We ran rVV10 on NbZrTa2Si2 (space group I4mm) and found that its electronic DOS in a window of about ±0.2 eV centered on the Fermi energy is 0.394 states/eV per atom.

When rubidium nickel selenide (RbNiSe2) (space group I-4m2) is calculated with AM05, the electronic DOS in a window of about ±0.2 eV centered on the Fermi energy is 0.735 states/eV per atom and the Fermi-surface average of vF is 3.742 10⁵ m/s.

We ran r2SCAN on the Ca-La-Ir compound CaLa2Ir (space group R3m) (P = 6 GPa) and found that its electronic DOS in a window of about ±0.2 eV centered on the Fermi energy is 1.090 states/eV per atom and its Fermi-surface average of vF is 2.807 10⁵ m/s.

When delta-Al3Ni2 (space group P-3m1) is calculated with mBEEF, the electronic DOS in a window of about ±0.2 eV centered on the Fermi energy is 0.251 states/eV per atom.

When ZrTa (space group P4/nmm) (on the lattice of ZrMo) is calculated with LDA, the electronic DOS in a window of about ±0.2 eV centered on the Fermi energy is 1.265 states/eV per atom and the Fermi-surface average of vF is 4.225 10⁵ m/s.

We ran HSE06 on PtRhIn2 (space group P4/mmm) and found that its electronic DOS in a window of about ±0.2 eV centered on the Fermi energy is 0.280 states/eV per atom.

When In2B2PSb3 (space group P3m1) is calculated with HSE06, the electronic DOS in a window of about ±0.2 eV centered on the Fermi energy is 0.121 states/eV per atom.

When CsCl-type PdCu (P = 8 GPa) is calculated with SCAN, the electronic DOS in a window of about ±0.2 eV centered on the Fermi energy is 0.856 states/eV per atom and the Fermi-surface average of vF is 3.431 10⁵ m/s.

We ran LDA on lanthanum rhodium nickel boride (LaRh2NiB) (space group P4/mmm) and found that its electronic DOS in a window of about ±0.2 eV centered on the Fermi energy is 0.172 states/eV per atom.

When barium samarium oxide (BaSm2O3) (space group P-3m1) (with the lattice vectors of BaLa2O3) is calculated with PBEsol, the electronic DOS in a window of about ±0.2 eV centered on the Fermi energy is 2.912 states/eV per atom, the spin polarisation near the Fermi level is 94.64 % and the largest on-site spin moment is 5.392 Bohr magnetons.

We ran TPSS on the Mo-Ir compound MoIr3 (space group P6_3/mmc) (+0.75% (0001) biaxial strain) and found that its electronic DOS in a window of about ±0.2 eV centered on the Fermi energy is 0.610 states/eV per atom.

We ran HSE06 on the Nb-Ti-Mo compound NbTiMo4 (space group Cmm2) and found that its electronic DOS in a window of about ±0.2 eV centered on the Fermi energy is 0.629 states/eV per atom.